First-principles data

BaSrNp2N6 (I222) by DFT (r2SCAN) => magnetic moment 0.00 μB/atom
cadmium silicon diphosphide chalcopyrite by r2SCAN+rVV10 => magnetic moment 0.00 μB/atom
Pb2TeSe (R-3m) by HSE06+D3 => magnetic moment 0.00 μB/atom
LaF3 (P63/mmc) by DFT-PBEsol => magnetic moment 0.00 μB/atom
KNi₂AlO₆ (#162) by DFT-PBEsol => magnetic moment 0.00 μB/atom
Na₂NbWO₅N (#7) by DFT (r2SCAN) => magnetic moment 0.00 μB/atom
platinum digermanide (#225) by DFT (r2SCAN) => magnetic moment 0.00 μB/atom
Ba6N3HI2 (P-3m1) by r2SCAN+rVV10 => magnetic moment 0.00 μB/atom
Mn₂NbGe (#139) by DFT (r2SCAN) => magnetic moment 0.00 μB/atom
CaMgZnN2 (P3m1) by DFT (r2SCAN) => magnetic moment 0.00 μB/atom
ZrTcSb (I4/mmm) by DFT (r2SCAN) => magnetic moment 0.00 μB/atom
potassium hexafluoroarsenate(V) (#216) by r2SCAN+rVV10 => magnetic moment 0.00 μB/atom
SrMg₃Si (#129) by DFT (r2SCAN) => magnetic moment 0.00 μB/atom
LiIrO₃ (#161) by DFT (r2SCAN) => magnetic moment 0.00 μB/atom
Ti₂TaRe (#216) by DFT (r2SCAN) => magnetic moment 0.62 μB/atom
PdGeSe (#198) by r2SCAN+rVV10 => magnetic moment 0.00 μB/atom